First-principles data

[DFT (r2SCAN)] Rh₂GaAl (space group P4/mmm, no. 123): imaginary part of the dielectric constant due to interband transitions at 0.5 eV = 12, imaginary part of the dielectric constant due to interband transitions at 0.75 eV = 23, imaginary part of the dielectric constant due to interband transitions at 1 eV = 20, imaginary part of the dielectric constant due to interband transitions at 1.25 eV = 18, imaginary part of the dielectric constant due to interband transitions at 1.5 eV = 17, imaginary part of the dielectric constant due to interband transitions at 2 eV = 13
[DFT (r2SCAN)] β-BaHf(PO₄)₂: ⟨q_Bader⟩(Ba) = 1.72 e, ⟨q_Bader⟩(Hf) = 2.85 e, ⟨q_Bader⟩(P) = 3.90 e, ⟨q_Bader⟩(O) = -1.55 e
[DFT (r2SCAN)] Y₂Pd₆P₃ (space group P6̄2m, no. 189): plasma energy = 3.18 eV, square root of the mean-square Fermi velocity = 4.05 ×10⁵ m/s, ρ·λ = 20.7 ×10⁻¹⁶ Ω m², plasma frequency along the direction where it is lowest = 2.93 eV, maximum plasma frequency = 3.63 eV, electrical resistivity times electron mean free path (ρ·λ) for transport along the best axis = 16.0 ×10⁻¹⁶ Ω m²
[r2SCAN+rVV10] Cs₂RbLaCl₆ (space group C2/m, no. 12): EFG tensor eigenvalue Vzz for Cs = -4.38 ×10²¹ V/m², EFG asymmetry parameter η at the Cs site = 0.66, size of the Cs NMR quadrupolar coupling CQ = 0.363 MHz, highest-frequency Cs NQR line = 0.074 MHz, EFG tensor eigenvalue Vzz for Rb = -3.08 ×10²¹ V/m², EFG asymmetry parameter η at the Rb site = 0.47
[r2SCAN+rVV10] Pd2RhSe6 (space group C2/m): cell volume per atom = 21 Å3/atom
[r2SCAN+U] Nb3Mo(PO4)6 (space group R3): C11 = 130 GPa, C12 = 29.6 GPa, C13 = 46.5 GPa, C33 = 68.8 GPa, C44 = 52.4 GPa, C14 = -12.6 GPa
[r2SCAN shifted to the HSE06 gap] LiPbUS₄ (space group Imma, no. 74): computed blueshift of the absorption onset from the bandgap = 0.07 eV, lowest photon energy with direct absorption coefficient α_dir ≥ 10 μm⁻¹ = 2.27 eV, linear absorption coefficient (direct transitions, 589 nm) = 7.7 per μm, ideal solar conversion efficiency of a 0.5 micron thick PV cell without phonon-assisted absorption = 28.0 %
[DFT (r2SCAN)] TaFe4Sn (space group F-43m): cell volume per atom = 14 Å3/atom